First-principles data

[HSE06] GeSi3 (space group P-4m2, no. 115), gallium incorporated on the germanium sublattice, alloy with ordered site occupancies (remark: this method missed its lab check): maximum stable charge state = 0.00 e, minimum stable charge q_min = -1 e
[scalar-relativistic CCSD(T)] isolated neutral H–Mn atom pair, lowest-energy electronic solution found, vs. two non-interacting atoms (remark: not checked against measurements): pair potential V(r) at r = 0.05 Å = 5047.7 eV, pair potential V(r) at r = 0.07 Å = 3203.9 eV, pair potential V(r) at r = 0.1 Å = 1902.8 eV, pair potential V(r) at r = 0.125 Å = 1346.3 eV, pair potential V(r) at r = 0.15 Å = 1002.8 eV, pair potential V(r) at r = 0.2 Å = 608.9 eV
[DD-RSH-CAM] In4AsP3 (space group P-43m, no. 215), nitrogen interstitial defect, alloy with ordered site occupancies (remark: a lower state may be missing; this method missed its lab check): (1+/0) thermodynamic transition level above the valence band edge = 0.41 eV, (1+/0) thermodynamic transition level below the conduction band edge = 0.77 eV
[transition-state theory on rev-vdW-DF2//r²SCAN+rVV10] α-cristobalite SiO2(101) at a single-silanol coverage of 4.9 groups/nm², etch step (*O)2ZrF2 + HCl(g) → (*O)ZrClF2···*OH (HCl adding across the Zr-O back bond; once the site has reacted with 1 HF; Zr in place of the reacting Si atom; the site also has a dative bond to *OH), 1.63 nm² supercell (remark: r2SCAN+rVV10 missed its lab check on barriers): common logarithm of the rate in s⁻¹ per empty site for crossing the barrier from the gas at 1 Torr and 250 °C = 4.5, common logarithm of the rate in s⁻¹ per empty site for crossing the barrier from the gas at 1 Torr and 600 °C = 3.8, base-10 logarithm of the first-order rate constant in s⁻¹ for reaction of the adsorbed reactant at 25 °C = 10.1, base-10 logarithm of the first-order rate constant in s⁻¹ for reaction of the adsorbed reactant at 250 °C = 11.2, base-10 logarithm of the first-order rate constant in s⁻¹ for reaction of the adsorbed reactant at 600 °C = 11.7
[r2SCAN] 3C-SiC (space group F-43m), Ga on C's site (remark: this charge state isn't settled): shortest Ga–Si separation, defect charge +3 = 2.24 Å, displacement of Ga from the lattice site in charge state +3 = 0.10 Å, shortest Ga–Si separation, defect charge +2 = 2.24 Å, displacement of Ga from the lattice site in charge state +2 = 0.00 Å, shortest Ga–Si separation, defect charge +1 = 2.18 Å, displacement of Ga from the lattice site in charge state +1 = 0.05 Å
[rev-vdW-DF2] CH3C(CH3)OH* → CH3C(CH2)OH* + H* on Ir(111) (remark: not checked against measurements): reaction energy with each species adsorbed separately = -0.34 eV
[ωB97M-V//ωB97X-D3(BJ)] gas-phase dissociative ionization e⁻ + RhH(chd) → RhH + chd⁺ + 2 e⁻, chd: 1,3-cyclohexadiene (remark: not checked against measurements): 0 K thermochemical threshold energy = 9.89 eV
[r²SCAN with a full core hole] amorphous form of InGaZnO4, O atom (of a hydroxyl; neighbours Zn at 1.99 Å (which has 5 O), Ga at 2.01 Å (5 O), Zn at 2.25 Å (4 O); H at 0.989 Å; 0.99 Å from the defect) at interstitial H (charge +1; as a hydroxyl; nearest metals Ga at 2.5 Å, Zn at 2.5 Å, Zn at 2.7 Å, Ga at 2.7 Å and Ga at 2.8 Å) (remark: such values missed their lab check; a learned potential made the glass; includes a lasting rearrangement of the glass): O K-edge onset energy relative to that of the same atom in the defect-free cell = 1.84 eV, change in oxygen K-edge X-ray absorption centroid energy from that of the same atom without the defect = 0.88 eV
[harmonic transition-state theory on rev-vdW-DF2] TaBr5* + AlI3* -> AlBrI3* + TaBr4* on Al-terminated Al3Ta (110) (remark: this method missed its lab check on barriers; a bond is so stretched that an adsorbate may be little more than its pieces; further bonds break past the saddle): log10 of the backward rate constant in site⁻¹ s⁻¹ at 300 °C and unit coverages = 1.4
[r2SCAN] amorphous oxide of In and Zn in the atomic ratio 1:1, Zn atom (bonded to 4 O; 2.25 Å from the defect) at an O vacancy holding one H (charge -1; as H on metal; the missing O was bonded to 4 In; nearest metals In at 1.9 Å, In at 2.1 Å, In at 2.3 Å, In at 2.6 Å and Zn at 3.1 Å) (remark: not checked against measurements; a learned potential made the glass; it may ionize in a larger cell; metals trap two of the electrons, and in HSE06 such forms are almost never as stable as charge +1; without the cell's charged background, about 0.2 eV higher per unit of positive charge; with the core hole its sign may differ): initial-state Zn 1s core-level binding energy shift relative to the Zn average in the defect-free film = -0.04 eV, Zn 1s BE shift (initial state only, same atom, defective minus pristine) = 0.02 eV
[PBEsol] tantalum mononitride (space group P-6m2, no. 187), WC-type crystal, [10-10] tensile test, cell otherwise free to relax (remark: the same calculation in r2SCAN missed its lab check): tensile σ_ideal (first true-stress peak) = 67.1 GPa
[PBEsol ΔSCF on r²SCAN geometries] sinoite (disilicon dinitride oxide), silicon vacancy, charge -4, atom: Si with 3 N at 1.59 to 1.77 Å and 1 O at 1.66 Å, 2.9 Å from the defect (remark: such values missed their lab check; the frozen core may make Si's shifts 10 to 20% too large): ΔEB(Si 2p) relative to the perfect crystal = -3.58 eV
[r2SCAN] AuTl2 (space group I4/mcm, no. 140), structure optimized with r2SCAN: resistivity–mean free path product for transport along a, constant-λ approximation = 15.8 ×10⁻¹⁶ Ω m², c-axis ρ₀λ figure of merit in the constant-mean-free-path approximation = 20.8 ×10⁻¹⁶ Ω m², ratio λ/⟨σ⟩ of mean free path to direction-averaged conductivity (constant λ) = 17.2 ×10⁻¹⁶ Ω m²
[transition-state theory on rev-vdW-DF2//r²SCAN+rVV10] W native oxide, modeled as a-WO3 with 4.1 OH/nm², reaction O-[C5H13O2Si]* + Ru(EtCp)2 → O-Ru(EtCp)* + [C5H13O2Si]EtCp (Ru(EtCp)2 = bis(ethylcyclopentadienyl)ruthenium) at a full inhibitor layer of trimethoxy(propyl)silane (bound by Si(nPr)(OMe)3 + H* → SiC5H13O2* + CH4O; 2.0 per nm²), 1.46 nm² supercell, gas pressure 10 Pa (remark: not checked against measurements; a structure isn't fully relaxed; from a constrained structure, not a true saddle; one patch of a glass that a learned potential made; the final products' energy is unknown; with estimated vibrations): log10 of net reaction events per site per second at 150 °C, disregarding competing reactions = -63.5, log10 of net reaction events per site per second at 250 °C, disregarding competing reactions = -51.6, log10 of net reaction events per site per second at 350 °C, disregarding competing reactions = -43.5
[r2SCAN] amorphous oxide of In and Zn in the atomic ratio 1:3, O atom (neighbours Zn at 1.99 Å (which has 3 O), Zn at 2.02 Å (4 O), In at 2.13 Å (6 O), In at 2.30 Å (6 O)), no defects, quench #4 (remark: not checked against measurements; a learned potential made the glass): initial-state O 1s core-level binding energy shift relative to the O average in the defect-free film = 0.48 eV
[ωB97M-V//ωB97X-D3(BJ)] dissociative electron ionisation of isolated Ru(CO)4(N2) (products: Ru(CO)4, N2⁺, 2 e⁻) (remark: not checked against measurements): 0 K thermochemical threshold energy = 16.25 eV
[r²SCAN+rVV10] hydroxylated h-La2O3(0001) with 10.0 OH nm⁻², butanethiol adsorbed, 1.20 nm² surface unit cell (remark: includes a rearrangement of the surface; the slab has a lower form; the surface has many forms, and lower ones may exist): Δμ per cell on adsorption (positive for positive end outward) = -0.20 e Å, vibrational zero-point term in the adsorption energy = 0.02 eV, entropy change on adsorption (harmonic approximation, 250 °C, 1 bar) = -181 J/(mol K)
[LDA] Sc:GaN (layered hexagonal, held planar, 41.7 cat.% Sc, full dopant columns along [0001]), fully relaxed Ga28Sc20N48 supercell: lattice parameter a = 3.456 Å, c lattice parameter = 4.466 Å
[r²SCAN+rVV10] restructured a-Si3N4 with NH2 and NH groups after substituting F for 1.7 NH2 groups per nm², surface unit cell of 1.16 nm² (remark: one patch of a glass that a learned potential made): valence band maximum of the slab's upper half relative to vacuum = -5.49 eV, LUMO energy of the top half of the slab with respect to the vacuum level = -1.09 eV
[harmonic transition-state theory on optB88-vdW//rev-vdW-DF2] the reaction C6H6* → CHCHCHCHCHCH* on W(110) (remark: the same calculation in rev-vdW-DF2 missed its lab check on barriers): log10 k_fwd (s⁻¹) at 200 °C = 2.7, log10 k_fwd (s⁻¹) at 300 °C = 4.5, log10 k_fwd (s⁻¹) at 400 °C = 5.7, log10 kr (s⁻¹) for the reverse reaction at 300 °C = 0.9, log10 of the reaction probability per gas-surface collision at 300 °C = 0.0
[DD-r²SCAN] gallium(III) nitride, tungsten interstitial defect, spin state with total moment 1 μB for defect charge +3 and 2 μB for defect charge +2, metastable form of the defect at charge +3: (3+/2+) thermodynamic transition level above the valence band edge = 1.49 eV, (3+/2+) thermodynamic transition level below the conduction band edge = 2.20 eV
[r²SCAN + a Boltzmann size-effect model] Rh2Si (space group Pnma, no. 62), single-crystalline, (100) top surface, I ∥ [010], specularity parameter p = 0 at all surfaces (remark: not checked against measurements; its bulk resistivity comes from a calculation that missed its lab check): 295 K resistivity of a square nanowire, 5 nm × 5 nm cross-section = 98.7 μΩ-cm, 295 K resistivity of a square nanowire, 10 nm × 10 nm cross-section = 80.3 μΩ-cm, 295 K resistivity of a square nanowire, 20 nm × 20 nm cross-section = 71.5 μΩ-cm
[harmonic transition-state theory on optB88-vdW//rev-vdW-DF2] reaction Ru(cymene)(chd)* → Ru(cyclo[C(C(CH3)2)CHCHC(CH3)CHCH])(chd)* + H* on Ru(0001) precovered with 5.7 NH per nm², 1.59 nm² cell, chd: 1,3-cyclohexadiene, cymene: p-cymene (remark: the same calculation in rev-vdW-DF2 missed its lab check on clean surfaces' barriers; the barrier may be too high, as the path starts above the reactants' lowest state; may be too fast, as any rise to the separated fragments isn't counted): log10 k_fwd (s⁻¹) at 200 °C = 2.4, log10 k_fwd (s⁻¹) at 300 °C = 4.2, log10 k_fwd (s⁻¹) at 400 °C = 5.4
[ωB97X-D3(BJ)] gas-phase protolysis Cu(acac)2 + N2H4 → Cu(NH2NH)(acac) + Hacac, Hacac: acetylacetone (enol), acac: acetylacetonate: Cu–O bond distance (reacting bond, first reactant) = 1.92 Å, MBO(Cu–O) for the reacting bond in the first reactant = 1.16, first reactant's Hirshfeld charge on copper = 0.65 e, length of the reacting H–N bond in the second reactant = 1.02 Å, Mayer bond order of the second reactant's reacting hydrogen–nitrogen bond = 0.99